First-principles data

bare tungsten(110), reaction HfCl4 → HfCl3* + Cl* at a full inhibitor layer of phenylphosphonic acid (bound by PhPO3H2 → PC6H6O3* + ½ H2; 2.0 per nm²), supercell area 1.48 nm², p_gas = 10 Pa / transition-state theory on r2SCAN+rVV10 (remark: not checked against measurements; the product can fall back, so it assumes a further step that takes 1 s; with estimated vibrations) / common logarithm of the net per-site reaction rate in s⁻¹ at 150 °C, competition from other reactions ignored -2.8 / common logarithm of the net per-site reaction rate in s⁻¹ at 250 °C, competition from other reactions ignored -2.6 / common logarithm of the net per-site reaction rate in s⁻¹ at 350 °C, competition from other reactions ignored -4.2
clean (100) surface of TiN, reaction [C2H5S2]* + Ru(tmm)(CO)3 → [C2H5S2]Ru(tmm)(CO)2* + CO (Ru(tmm)(CO)3 = tricarbonyl(trimethylenemethane)ruthenium) at a full inhibitor layer of 1,2-ethanedithiol (bound by ethanedithiol → C2H5S2* + ½ H2; 3.4 per nm²), less one molecule per cell,, supercell area 1.78 nm², p_gas = 10 Pa / transition-state theory on r2SCAN+rVV10 (remark: not checked against measurements; a higher saddle may lie on the way; an unconfirmed saddle; other bonds change too; the reference layer relaxed to a lower form; with estimated vibrations) / common logarithm of the net per-site reaction rate in s⁻¹ at 150 °C, competition from other reactions ignored -12.3 / common logarithm of the net per-site reaction rate in s⁻¹ at 250 °C, competition from other reactions ignored -10.4 / common logarithm of the net per-site reaction rate in s⁻¹ at 350 °C, competition from other reactions ignored -9.1
methylated amorphous SiO2 (a model of SiOCH), with 2.8 Si-CH3 and 1.4 OH per nm², reaction Ru(PhEt)(Et-chd) → Ru(PhEt)* + Et-chd (Ru(PhEt)(Et-chd) = (1-ethyl-1,4-cyclohexadiene)(ethylbenzene)ruthenium) at a full inhibitor layer of (dimethylamino)trimethylsilane (bound by SiMe3(NMe2) + H* → SiC3H9* + C2H7N; 0.7 per nm²), 1.45 nm² cell, gas at 10 Pa / transition-state theory on optB88-vdW//r2SCAN+rVV10 (remark: not checked against measurements; crowded by its periodic images; no saddle was found; one patch of a glass that a learned potential made; the products lie above the transition state; the slab may have a lower form; with estimated vibrations) / common logarithm of the net per-site reaction rate in s⁻¹ at 150 °C, competition from other reactions ignored -32.4 / common logarithm of the net per-site reaction rate in s⁻¹ at 250 °C, competition from other reactions ignored -25.4 / common logarithm of the net per-site reaction rate in s⁻¹ at 350 °C, competition from other reactions ignored -20.6
amorphous HfO2 with 6.7 OH per nm², reaction Hf(NMe2)4 → HfC8H24N4(H)* (in which the surface's O-H bond parts, with what it took from the surface in brackets; Hf(NMe2)4 = tetrakis(dimethylamido)hafnium) at a full inhibitor layer of pinacolborane (bound by HBpin + H* → BC6H12O2* + H2; 3.3 per nm²), 1.19 nm² cell, gas at 10 Pa / transition-state theory on HSE06-D3(BJ)//r2SCAN+rVV10 (remark: not checked against measurements; a higher saddle may lie on the way; one patch of a glass that a learned potential made; the product can fall back, so it assumes a further step that takes 1 s; with estimated vibrations) / common logarithm of the net per-site reaction rate in s⁻¹ at 150 °C, competition from other reactions ignored -42.8 / common logarithm of the net per-site reaction rate in s⁻¹ at 250 °C, competition from other reactions ignored -38.6 / common logarithm of the net per-site reaction rate in s⁻¹ at 350 °C, competition from other reactions ignored -35.7
bare Ru(0001), reaction C2H5S* → C2H4 + SH* at a full inhibitor layer of diethyl sulfide (bound by Et2S → C2H5S* + C2H5*; 2.5 per nm²), 1.57 nm² cell / transition-state theory on r2SCAN+rVV10 (remark: this method missed its lab check on layers' densities and losses; the loss may only thin the layer; the reference surface relaxed to a lower form; with estimated vibrations) / common logarithm of the net per-site reaction rate in s⁻¹ at 150 °C, competition from other reactions ignored -4.4 / common logarithm of the net per-site reaction rate in s⁻¹ at 250 °C, competition from other reactions ignored -1.0 / common logarithm of the net per-site reaction rate in s⁻¹ at 350 °C, competition from other reactions ignored 1.3 / common logarithm of the net per-site reaction rate in s⁻¹ at 450 °C, competition from other reactions ignored 3.0
β-Si3N4(0001) with 6.0 Si-H and 6.0 NH per nm², reaction Si-H* + MoCl5 → Si-Cl* + MoHCl4, 1.50 nm² cell, gas at 10 Pa / transition-state theory on rev-vdW-DF2//r2SCAN+rVV10 (remark: this method missed its lab check on sticking probabilities; includes a rearrangement of the surface; the adsorbed molecule has a nearly broken bond; with estimated vibrations) / common logarithm of the net per-site reaction rate in s⁻¹ at 150 °C, competition from other reactions ignored -7.1 / common logarithm of the net per-site reaction rate in s⁻¹ at 250 °C, competition from other reactions ignored -6.0 / common logarithm of the net per-site reaction rate in s⁻¹ at 350 °C, competition from other reactions ignored -5.3 / common logarithm of the net per-site reaction rate in s⁻¹ at 450 °C, competition from other reactions ignored -4.8
AlN(0001), with NH2 on three in four of the top Al atoms and NH3 on the rest, carrying the product of N-H* + Ru(EtCp)(dmpd) → N-Ru(EtCp)* + Hdmpd, reaction Ru(EtCp)* + H2 → RuH* + EtCpH, 1.00 nm² cell, gas at 10 Pa / transition-state theory on HSE06-D3(BJ)//r2SCAN+rVV10 (remark: not checked against measurements; a lower path may exist; a structure isn't fully relaxed; the polar slab has an unscreened field; the precursor's own reaction is doubtful; the product can fall back, so it assumes a further step that takes 1 s; the saddle covers only part of the step; the saddle may be that of another motion) / common logarithm of the net per-site reaction rate in s⁻¹ at 150 °C, competition from other reactions ignored -22.5 / common logarithm of the net per-site reaction rate in s⁻¹ at 250 °C, competition from other reactions ignored -19.6 / common logarithm of the net per-site reaction rate in s⁻¹ at 350 °C, competition from other reactions ignored -15.3 / common logarithm of the net per-site reaction rate in s⁻¹ at 450 °C, competition from other reactions ignored -12.2
2×1 reconstruction of Si(100) with one OH and one H coadsorbed on each dimer and OH at the same end of every dimer in a row, reaction Si-H* + Hf(NEtMe)4 → Si-Hf(NEtMe)3* + HNEtMe (Hf(NEtMe)4 = tetrakis(ethylmethylamido)hafnium), supercell area 1.18 nm², p_gas = 10 Pa / transition-state theory on r2SCAN+rVV10 (remark: this method missed its lab check on sticking probabilities; crowded by its periodic images; with estimated vibrations) / common logarithm of the net per-site reaction rate in s⁻¹ at 150 °C, competition from other reactions ignored -2.9 / common logarithm of the net per-site reaction rate in s⁻¹ at 250 °C, competition from other reactions ignored -3.3 / common logarithm of the net per-site reaction rate in s⁻¹ at 350 °C, competition from other reactions ignored -3.6 / common logarithm of the net per-site reaction rate in s⁻¹ at 450 °C, competition from other reactions ignored -3.8
bare copper(111), reaction RuCpEt(CO)2 → Ru(C5H5)Et(CO)* + CO* (RuCpEt(CO)2 = dicarbonyl(cyclopentadienyl)(ethyl)ruthenium) at a full inhibitor layer of aniline (bound by aniline → C6H6N* + ½ H2; 5.4 per nm²), supercell area 1.48 nm², p_gas = 10 Pa / transition-state theory on rev-vdW-DF2//r2SCAN+rVV10 (remark: not checked against measurements; a structure isn't fully relaxed; a surface atom is drawn up, over an unknown barrier; from a constrained structure, not a true saddle; its electronic state is in doubt; the final products' energy is unknown; with estimated vibrations) / common logarithm of the net per-site reaction rate in s⁻¹ at 150 °C, competition from other reactions ignored -31.4 / common logarithm of the net per-site reaction rate in s⁻¹ at 250 °C, competition from other reactions ignored -25.7 / common logarithm of the net per-site reaction rate in s⁻¹ at 350 °C, competition from other reactions ignored -21.9
hydroxylated monoclinic ZrO2(-111), with 4.5 bridging OH per nm², carrying the product of Ru(chd)(CO)3 → Ru(chd)(CO)2* + CO, reaction Ru(chd)(CO)2* + H2 → Ru(chd)(CO)(H2)* + CO, supercell area 1.33 nm², p_gas = 10 Pa / transition-state theory on r2SCAN+rVV10 (remark: not checked against measurements) / common logarithm of the net per-site reaction rate in s⁻¹ at 150 °C, competition from other reactions ignored -11.9 / common logarithm of the net per-site reaction rate in s⁻¹ at 250 °C, competition from other reactions ignored -8.8 / common logarithm of the net per-site reaction rate in s⁻¹ at 350 °C, competition from other reactions ignored -6.7 / common logarithm of the net per-site reaction rate in s⁻¹ at 450 °C, competition from other reactions ignored -5.2